First-principles data

Calculations on C<sub>12</sub>H<sub>14</sub>O<sub>6</sub> (space group P2<sub>1</sub>/c, no. 14) with r2SCAN+rVV10 yield an electron mass (at 4° from c) of 0.98 m_e and an electron mass (at 4° from the normal to the bc plane) of 28 m_e.

With DFT (r2SCAN), we obtain for Ni14GaAl (space group P4/mmm) an electrons per atom (filled shells, Al 3p) of 2.5 and a band centre from the Fermi level (filled shells, Al 3p) of -4.37 eV.

Calculations on cubic Rb4AcPa3O12 (space group Im-3m) with DFT (r2SCAN) yield a site moments (Ac) of 0.03 μB.

With DFT (r2SCAN), we obtain for CeB<sub>2</sub>C (space group R-3m, no. 166) a bulk modulus of 156 GPa.